Compound	System	Method	Strain energy [meV per atom]	Uniaxial stress (tension positive) [N/m]
TaRe2S5Se	sheet, +2.4% uniaxial strain in its plane, at right angles to a shortest lattice vector, other dimensions held	DFT-PBE	5.340	2.362